When the gas-phase dissociation IrH2F → IrHF + H is calculated with CCSD(T)//ωB97X-D3(BJ) (remark: not checked against measurements; a ground state's spin is unsure), the bond dissociation energy at 0 K is 3.20 eV. We ran ωB97M-V//ωB97X-D3(BJ) on the gas-phase dissociation TaCl4(NEt2) → TaCl4 + NEt2 (remark: not checked against measurements) and found that its bond dissociation energy at 0 K is 3.21 eV. When the gas-phase dissociation SeMe(SH) → SeMe + SH is calculated with B2GP-PLYP-D3(BJ)//ωB97X-D3(BJ) (remark: not checked against measurements), the bond dissociation energy at 0 K is 2.33 eV. When the splitting of a free GeBrI molecule into neutral GeI and Br fragments is calculated with CCSD(T)//ωB97X-D3(BJ) (remark: not checked against measurements), the bond dissociation energy at 0 K is 3.29 eV. We ran ωB97M-V//ωB97X-D3(BJ) on the gas-phase dissociation Mo(MeCp)(NO) → Mo(NO) + MeCp (remark: not checked against measurements; a ground state's spin is unsure; spin-contaminated) and found that its bond dissociation energy at 0 K is 3.59 eV. We ran r2SCAN-D4//ωB97X-D3(BJ) on the gas-phase dissociation TeH(iPr) → TeH + iPr (remark: not checked against measurements) and found that its bond dissociation energy at 0 K is 1.83 eV. We ran ωB97M-V//ωB97X-D3(BJ) on the gas-phase dissociation Ta(NtBu)F → Ta(NtBu) + F (remark: not checked against measurements; spin-contaminated) and found that its bond dissociation energy at 0 K is 6.14 eV. When the gas-phase dissociation Si(OMe)2 → Si(OMe) + OCH3 is calculated with B2GP-PLYP-D3(BJ)//ωB97X-D3(BJ) (remark: not checked against measurements), the bond dissociation energy at 0 K is 4.77 eV. When the gas-phase dissociation mmp → Me2CO + CH2OMe (parent molecule: 1-methoxy-2-methyl-2-propoxyl radical) is calculated with ωB97M-V//ωB97X-D3(BJ) (remark: not checked against measurements), the bond dissociation energy at 0 K is -0.03 eV. We ran CCSD(T)//ωB97X-D3(BJ) on the removal of CO from gaseous AuCl(CO) to leave AuCl (remark: not checked against measurements) and found that its bond dissociation energy at 0 K is 2.27 eV. When the gas-phase dissociation Si(SH)2 → Si(SH) + SH is calculated with ωB97M-V//ωB97X-D3(BJ) (remark: not checked against measurements), the bond dissociation energy at 0 K is 3.61 eV. We ran r2SCAN-D4//ωB97X-D3(BJ) on the gas-phase dissociation MoO2Br2 → MoO2Br + Br (remark: not checked against measurements) and found that its bond dissociation energy at 0 K is 3.79 eV. When the splitting of a free CHF2CHF2 molecule into neutral CHF2CHF and F fragments (parent molecule: 1,1,2,2-tetrafluoroethane) is calculated with PBE0-D3(BJ)//ωB97X-D3(BJ) (remark: not checked against measurements), the bond dissociation energy at 0 K is 4.93 eV. When the gas-phase dissociation Co(EtCp) → Co + EtCp is calculated with CCSD(T)//ωB97X-D3(BJ) (remark: not checked against measurements), the bond dissociation energy at 0 K is 3.37 eV. When the splitting of a free MoCl3Br molecule into neutral MoCl2Br and Cl fragments is calculated with r2SCAN-D4//ωB97X-D3(BJ) (remark: not checked against measurements), the bond dissociation energy at 0 K is 3.67 eV. We ran PBE0-D3(BJ)//ωB97X-D3(BJ) on the gas-phase dissociation Al(NMe2) → Al + NMe2 (remark: not checked against measurements) and found that its bond dissociation energy at 0 K is 3.60 eV.